Simulation summary

Q: What does GGA-PBE give for the point defect Ga$_{\mathrm{Ge}}$ (next to 4 Ge) in Ge$_3$C (No. 156) (1 in 27)?
A: The density of states within about 0.4 eV of the Fermi level is 0.202 states/eV per atom.

Task: estimate the DFT-LDA result for the (001) face of cuprostibite (Cu$_2$Sb) (18.5 Å film).
Answer: work function 4.75 eV